[GFN1-xTB (tight binding)] B1 InN, -0.8% (110) biaxial strain: energy relative to the unstrained structure = 1.212 meV atom⁻¹, mean in-plane stress (negative in compression) = -1.935 GPa
[r2SCAN+D3(BJ)] ZnAsS3 (C2/m), +1.5% biaxial strain in the (001) plane: energy relative to the unstrained structure = 4.316 meV atom⁻¹, mean in-plane stress (negative in compression) = 2.177 GPa
[PBEsol] stannite Cu2ZnGeSe4 (I-42m), +5.4% shear deformation between [001] and [100]: energy relative to the unstrained structure = 7.826 meV atom⁻¹, σ_shear = 2.172 GPa
[GFN1-xTB (tight binding)] InGaAsP (P-4m2), -1.5% uniaxial strain along [001]: energy relative to the unstrained structure = 0.860 meV atom⁻¹, axial stress under uniaxial loading (tensile positive) = -0.737 GPa
[MACE-MPA-0 (machine-learned potential)] B19 VPt (Pmma), -0.8% [010] uniaxial strain: energy relative to the unstrained structure = 1.068 meV atom⁻¹, axial stress under uniaxial loading (tensile positive) = -3.029 GPa
[r2SCAN] Cs2GeCl5Br (I4mm), -0.8% uniaxial strain along [110]: energy relative to the unstrained structure = 0.082 meV atom⁻¹, axial stress under uniaxial loading (tensile positive) = -0.103 GPa
[rigid-ion Morse (force field)] GeSiO4 (Cmmm), +1.5% shear deformation between [001] and [100]: energy relative to the unstrained structure = 1.335 meV atom⁻¹, σ_shear = 3.216 GPa
[PBEsol0+SOC] tetragonal PtS, -1.5% [100] uniaxial strain: energy relative to the unstrained structure = 2.202 meV atom⁻¹, axial stress under uniaxial loading (tensile positive) = -2.599 GPa
[PBEsol] Mg4ZnO5 (R-3m), +0.8% (0001) biaxial strain: energy relative to the unstrained structure = 1.250 meV atom⁻¹, mean in-plane stress (negative in compression) = 2.953 GPa
[LDA] NaCl-type CrC, +1.6% (110) biaxial strain (remark: doubtful): energy relative to the unstrained structure = 7.628 meV atom⁻¹, mean in-plane stress (negative in compression) = 9.667 GPa
[PET-MAD-S 1.6 (machine-learned potential)] BaYCuSe3 (Cmcm), -2% biaxial strain in the (001) plane: energy relative to the unstrained structure = 7.235 meV atom⁻¹, mean in-plane stress (negative in compression) = -2.312 GPa
[SOGGA] TiSiC2 (R3m), +0.5% [0001] uniaxial strain: energy relative to the unstrained structure = 0.279 meV atom⁻¹, axial stress under uniaxial loading (tensile positive) = 1.630 GPa
[PBEsol] CdGeN2 (I-42d), +0.8% biaxial strain in the (001) plane: energy relative to the unstrained structure = 0.803 meV atom⁻¹, mean in-plane stress (negative in compression) = 1.293 GPa
[GFN1-xTB (tight binding)] AlB3N4 (Pm), -1% uniaxial strain along [001]: energy relative to the unstrained structure = 0.474 meV atom⁻¹, axial stress under uniaxial loading (tensile positive) = -1.901 GPa
[r2SCAN] 8H-SiC, +3% [0001] uniaxial strain: energy relative to the unstrained structure = 15.73 meV atom⁻¹, axial stress under uniaxial loading (tensile positive) = 16.00 GPa
[rVV10] SnO (Pmn21), +2% biaxial strain in the (001) plane, other dimensions held: energy relative to the unstrained structure = 3.316 meV atom⁻¹, mean in-plane stress (negative in compression) = 1.269 GPa